Si3As4 [P-43m], S substituting for As, 1 in 16
functional: PBE+D3
remark: doubtful: it includes the strain energy of another functional's geometry
substitution energy E_sub: -0.03 eV

TiNb3Mo2C3 [P3m1], Ta substituting for Ti, 1 in 4
functional: DFT (PBE)
substitution energy E_sub: 0.00 eV